DFT results

Sc3Rh3GeAs2 (space group P-62m), (11-21) surface, RhGe termination above Sc by r2SCAN => work function 4.2 eV
Rh2Al5 (space group P6_3/mmc), (0001) surface, 3 Al termination above Rh4Al3 by r2SCAN => work function 3.9 eV
YbHgSn (space group P6_3mc), (0001) surface, Yb termination above Hg by r2SCAN => work function 2.4 eV
Cu2MnTi3S8 (space group R-3m), (01-12) surface, Cu termination above Ti2S4 by r2SCAN => work function 5.1 eV
Ca2Ni12P7 (space group P-6), (10-10) surface, Ni termination above P and Ca by r2SCAN => work function 3.6 eV
Ba5P5I3 (space group C2/m), (100) surface, I termination above P by r²SCAN+rVV10 => work function 4.0 eV
Y3Ru4Al12 (space group P6_3/mmc), (10-10) surface, a half-occupied layer of Y termination above 4 Al by r2SCAN => work function 3.7 eV
PrIrIn5 (space group P4/mmm), (112) surface, 2 In termination above PrIrIn by r2SCAN => work function 4.2 eV
Ti2Cu (space group I4/mmm), (101) surface, ending in half a plane of Cu over Ti by r2SCAN => work function 3.9 eV
La5Ni6In11 (space group Cmmm), (100) surface, a half-occupied layer of Ni termination above 2 Ni by r2SCAN => work function 3.8 eV
copper(II) aluminate (space group Fd-3m), (111) surface, a half-occupied layer of O termination above 3 Al by r2SCAN => work function 6.7 eV
LaPt4In (space group F-43m), (110) surface, 2 Pt termination above LaPt2In by r2SCAN => work function 4.3 eV
CaLa2Ag3 (space group P4/mmm), (100) surface, 3 Ag termination above CaLa2 by r2SCAN => work function 4.0 eV
antiperovskite La3AlN, (111) surface, N termination above La3Al by r²SCAN+rVV10 => work function 3.3 eV
GdAuIn (space group P-62m), (0001) surface, Gd3Au termination above Au2In3 by r2SCAN => work function 3.1 eV
MgZr3N4 (space group I4/mmm), (101) surface, ZrN termination above MgN by r2SCAN => work function 2.2 eV